Computed values

Calculations on a surface Ru atom (bonded to 9 Ru, and to Nb of the adsorbate; 0.1 Å below the adsorbate-free surface's top heavy atom) beside intact adsorbed NbCl5 on uncovered (0001) face of ruthenium (θ = 0.99 nm⁻²) with r2SCAN+rVV10 yield a minimum bond distance r_min(Ru–Ru) of 2.54 Å, a d_max(Ru–Ru) of 2.76 Å and a length of the Ru-Nb bond to the adsorbed species of 2.47 Å.